r2SCAN gives the (0001) surface of LiFe6Ge4 (R-3m) a surface energy of 1.4 J/m².

r2SCAN gives the (110) surface of Cu3NbO4 (I-42m) (remark: perhaps lowered by a distortion) a surface energy of 0.5 J/m².

r2SCAN+rVV10 predicts that the (110) face of PrSn2 (Cmmm, No. 65) has a surface energy of 1.0 J/m².

r2SCAN gives the (310) face of GeIrO4 (Cmmm, No. 65) a surface energy of 1.6 J/m².

r2SCAN predicts that the (111) surface of Hf3Zr2Ni2 (Cmmm) (no spin) has a surface energy of 1.8 J/m².

r2SCAN gives the (112) face of Sc3CoC4 (Immm, No. 71) a surface energy of 1.7 J/m².

r2SCAN predicts that the (110) face of gallium monophosphide has a surface energy of 0.9 J/m². In experiments on it, the surface energy is 1.5 J/m² (single crystal, (110) face, indentation bend fracture).

r2SCAN gives the (211) face of Ca2Ru2O7 (Fd-3m, No. 227) (remark: may be polar) a surface energy of 1.5 J/m².

r2SCAN+rVV10 gives the (130) face of CdSbAs (C2, No. 5) a surface energy of 0.6 J/m².

r2SCAN+rVV10 gives the (10-1) face of Tl3S2 (Pm, No. 6) a surface energy of 0.3 J/m².

r2SCAN gives the (10-10) face of NaNbO2 (P6_3/mmc, No. 194) a surface energy of 1.6 J/m².

r2SCAN gives the (041) face of LaNi4Si (Cmmm, No. 65) (NSP calculation) a surface energy of 1.6 J/m².

r2SCAN predicts that the (111) face of Y3ScO6 (Ia-3, No. 206) has a surface energy of 1.1 J/m².

r2SCAN gives the (211) face of Ga4GeSb2Se (I-42m, No. 121) a surface energy of 0.6 J/m².

r2SCAN predicts that the (10-10) face of Fe3Ir (P-6m2, No. 187) has a surface energy of 2.0 J/m².

r2SCAN predicts that the (11-22) surface of 6H-BaTcO3 (P63/mmc) has a surface energy of 1.4 J/m².

r2SCAN gives the (10-17) face of MgNi3H6 (R3, No. 146) (NSP calculation) a surface energy of 0.8 J/m².

r2SCAN gives the (110) face of half-Heusler MgNiBi (NSP calculation) a surface energy of 0.9 J/m².

r2SCAN gives the (510) surface of Fe3Co7 (C2/m) a surface energy of 2.5 J/m².

r2SCAN predicts that the (21-30) face of HoNiAl (P-62m, No. 189) (NSP calculation) has a surface energy of 1.6 J/m².

r2SCAN predicts that the (110) face of Dy4NiIn (F-43m, No. 216) (NSP calculation) has a surface energy of 1.2 J/m².

r2SCAN predicts that the (100) face of SrCa2Ti2O7 (I4/mmm, No. 139) has a surface energy of 1.1 J/m².

r2SCAN gives the (111) surface of AuBe5-type ZrNi5 (F-43m) a surface energy of 2.3 J/m².

PBEsol predicts that the (100) face of Y6Ga2N (Fm-3m, No. 225) has a surface energy of 1.1 J/m².

r2SCAN gives the (110) face of K2NaOBr (P4/mmm, No. 123) a surface energy of 0.4 J/m².

r2SCAN gives the (331) face of NaFeAlH6 (F-43m, No. 216) (NSP calculation) (remark: perhaps lowered by a distortion) a surface energy of 0.2 J/m².

r2SCAN predicts that the (221) surface of Ba3LaH8 (Pm-3m) has a surface energy of 0.5 J/m².

r2SCAN gives the (001) face of Y5AlSe4 (I4/m, No. 87) a surface energy of 0.6 J/m².

r2SCAN+rVV10 gives the (110) face of KSbS2 (C2/c, No. 15) a surface energy of 0.3 J/m².

r2SCAN+rVV10 predicts that the (0001) surface of KMn3S6 (P-3m1) has a surface energy of 0.2 J/m².

r2SCAN gives the (021) face of TbCuSi2 (Cmcm, No. 63) a surface energy of 1.3 J/m².

r2SCAN gives the (100) face of ZrVMo (Imma, No. 74) a surface energy of 2.5 J/m².